Computed values

[r2SCAN] ScPd6Au2 (space group #136): average Bader charge of Sc = 1.70 e, average Bader charge of Pd = -0.15 e, average Bader charge of Au = -0.39 e
[r2SCAN] CaBeAsF (space group #129): average Bader charge of Ca = 1.59 e, average Bader charge of Be = 1.58 e, average Bader charge of As = -2.32 e, average Bader charge of F = -0.86 e
[r2SCAN+U] Fe15O16 (space group #12): average Bader charge of Fe = 1.47 e, average Bader charge of O = -1.38 e
[r2SCAN+rVV10] Ba8Sb5Te (space group #82): average Bader charge of Ba = 1.28 e, average Bader charge of Sb = -1.75 e, average Bader charge of Te = -1.43 e